Calculated properties

trigonal ordered ZnS0.5Se0.5 [P3m1, trigonal] by PET-OMat-S+D3(BJ) (machine-learned potential) -> average volume per atom 21.0 Å³ per atom